With r2SCAN+rVV10, we obtain for the etch step (*Ge)3GeH + H2O(g) + NH3(g) → (*Ge)3Ge(OH) + H2(g) + NH3(g) (H2O replacing H, with NH3 as the proton's relay) on (111)-oriented germanium in which every top surface atom carries one H atom (A_cell = 1.25 nm²) a zero-point contribution to the activation barrier measured from the adsorbed reactant of -0.06 eV, a zero-point energy correction to the TS energy with respect to the isolated reactants of 0.07 eV, a zero-point correction ΔE_ZPE to the adsorption energy of the co-adsorbed reactant pair of 0.13 eV and a ZPVE term in ΔE_r (sep. reactants → sep. products) of -0.14 eV.
Calculations on the reaction SiH2(g) → SiH2* (addition to dangling bonds; the Si atom bridges the two sites) at neighbouring atoms of two dimers in one row (bare Si and bare Si) on clean Si(001)-2×1 (2.36 nm² cell) with r2SCAN+rVV10 yield a ZPE contribution to the surface reaction barrier E_a, referenced to the adsorbed reactant of -0.04 eV.
With r2SCAN+rVV10, we obtain for the reaction C2H2(g) → C2H2* (addition to dangling bonds; one C atom bonds to the bare site) at a bare Si atom at a step's edge on 4H-SiC(000-1) with single-bilayer steps and hydrogen passivation everywhere but the reaction site (H bonded to a neighbouring Si, A = 2.62 nm² per cell) a ZPE contribution to the surface reaction barrier E_a, referenced to the adsorbed reactant of -0.02 eV, a ZPE correction to the transition state energy, referenced to the separated reactants of 0.00 eV, a zero-point vibrational contribution to ΔE_ads in the pre-reaction state of 0.02 eV and a zero-point vibrational contribution to the energy of reaction, with the separated reactants as the zero of energy and the product as the final state of 0.07 eV.
Calculations on the etch step (*O)3HfF + HCl(g) → (*O)2HfClF···*OH (HCl adding across the Hf-O back bond; Hf in place of the reacting Si atom) on hydroxylated α-cristobalite SiO2(101) (4.9 OH/nm², single silanols) (A_cell = 1.63 nm²) with r2SCAN+rVV10 (remark: a lower adsorbed state, with the proton already passed, may exist) yield a zero-point contribution to the activation barrier measured from the adsorbed reactant of -0.04 eV and a vibrational zero-point correction to ΔE_ads of the unreacted molecule of 0.06 eV.
With r2SCAN+rVV10, we obtain for the etch step (*Ge)(*GeH)(*Si)SiH + HCl(g) → (*GeH)(*Si)SiHCl + *GeH (HCl breaking the Si-Ge back bond) on Si0.5Ge0.5(100)-(2×1), with one H on each dimer atom (at the Si that starts bonded to H at 1.49, Si at 2.36, Ge at 2.40 and Ge at 2.45 Å, whose 2.40 Å bond breaks, 1.22 nm² cell) (remark: one random arrangement of the alloy) a zero-point contribution to the activation barrier measured from the adsorbed reactant of -0.06 eV, a zero-point energy correction to the TS energy with respect to the isolated reactants of -0.03 eV, a vibrational zero-point correction to ΔE_ads of the unreacted molecule of 0.03 eV and a zero-point energy difference, product minus isolated reactants of 0.06 eV.
With r2SCAN+rVV10, we obtain for the etch step (*N)SiF3 + HF(g) + NH3(g) → *NH + NH3(g) + SiF4(g) (HF breaking the last Si-N back bond, with NH3 as the proton's relay; once the site has reacted with 2 HF; the site also has a dative bond to *NH2) on amorphous Si3N4 with 4.3 NH2 and 4.3 NH per nm² (at the Si that starts bonded to F at 1.61, F at 1.61, F at 1.63, N at 1.73 and N at 2.15 Å, whose 1.73 Å bond breaks, 1.16 nm² cell) (remark: one patch of a glass that a learned potential made; one site of one small amorphous model; the surface is metastable, as it has a lower form) a zero-point contribution to the activation barrier measured from the adsorbed reactant of 0.02 eV, a zero-point energy correction to the TS energy with respect to the isolated reactants of 0.18 eV and a zero-point correction ΔE_ZPE to the adsorption energy of the co-adsorbed reactant pair of 0.16 eV.